Formula & Space group & Theory & Result \\
\hline
Rb$_{3}$Na$_{2}$Lu$_{5}$O$_{10}$ & No. 2 & r2SCAN & net magnetic moment μ 0.0 μB per atom \\
NaHF$_{2}$ & No. 140 & HSE06 & calculated VBM–CBM gap 9.5 eV \\